| crystal | symmetry | system | functional | remark | effective mass of electrons [m₀] |
|---|---|---|---|---|---|
| rutile GeO2 | - | +1% (001) biaxial strain | r²SCAN | - | 0.26 |
| GeSb2Te4 | - | sheet | PBEsol | - | 0.09 |
| In3GaAl2N6 | Cm | -1.2% biaxial strain in the (001) plane | r²SCAN | - | 0.17 |
| pyrochlore La2Ti2O7 | Fd-3m | - | PBEsol | - | 0.89 |
| BaSrHf2O6 | P4/mmm | -1.5% biaxial strain in the (110) plane | PBEsol | - | 0.45 |
| LiNCO | R3m | - | PBEsol | - | 0.68 |
| Pb2SnTiO6 | P4/mmm | - | RPBE | doubtful | 0.79 |
| SrCaO2 | R-3m | -2.4% uniaxial strain along [0001] | PBE | - | 0.55 |
| wolframite-type MgWO4 | P2/c | -1% (010) biaxial strain | r²SCAN | - | 2.08 |
| LaYAl2O6 | I-42m | -3.6% uniaxial deformation along [100], cell otherwise fixed | PBE | - | 0.61 |
| Pb4S2SeTe | Pm | - | revTPSS | doubtful | 0.40 |
| CdZnSn2O6 | R3 | -2.4% (0001) biaxial strain | PBE | - | 0.18 |